ScNiRh2B2 (Cccm, no. 66) was studied in DFT-r2SCAN (remark: doubtful: the cell and its end members may not have kept one structure), where its formation energy referenced to the P6/mmm phases of ScRh3B2 and ScNi3B2 equals 7.597 meV atom⁻¹.